Simulation summary

## the gas-phase oxidative addition Ir(CH2CHCH2)(CO)2 + NH3 → IrH(CH2CHCH2)(NH2)(CO)2
r²SCAN-D4//ωB97X-D3(BJ) results
remark: the same calculation in ωB97M-V missed its lab check on activation energies
enthalpy of the singlet transition state relative to the separated reactants at 298 K: 120.9 kJ mol⁻¹

## In-Zn-O in the amorphous phase (In:Zn at. ratio 1:5), O atom (bonded to 4 Zn; 2.08 Å from the defect) at interstitial H (charge +1; as a hydroxyl; nearest metals Zn at 2.4 Å, Zn at 2.5 Å, Zn at 2.6 Å, Zn at 2.6 Å and Zn at 2.7 Å)
r2SCAN results
remark: such values missed their lab check; a learned potential made the glass; includes a lasting rearrangement of the glass
¹⁷O QCC (C_Q): 2.58 MHz
ηQ: 0.23

## an isolated pair of neutral Ti and Cr atoms, lowest electronic state found, relative to the separate atoms
scalar-relativistic MP2 results
remark: not checked against measurements
pair potential V(r) at r = 0.6 Å: 526.5 eV
pair potential V(r) at r = 0.7 Å: 280.2 eV
pair potential V(r) at r = 0.8 Å: 154.5 eV
pair potential V(r) at r = 0.9 Å: 86.99 eV
pair potential V(r) at r = 1 Å: 48.35 eV

## α-cristobalite SiO2(101) with 4.9 Q³ silanols/nm², O atom (in C6H20HfLaN3O2; bonded to Hf and La) of the adsorbed product of the step La-O-H* + Hf(NMe2)4 → La-O-Hf(NMe2)3* + HNMe2 (earlier: LaCp3 binds at O-H and loses Cp as CpH, then H2O replaces the grafted group's Cp with OH, releasing CpH (twice)), coverage 0.61 per nm²
HSE06 ΔSCF on r²SCAN+rVV10 geometries results
remark: its lab check passed, but had no case like this; the product may have lower forms
O 1s XPS binding energy referred to the vacuum level of the surface before adsorption and calibrated to a single measured peak: 534.80 eV
O 1s relative binding energy (substrate line set to zero): -3.15 eV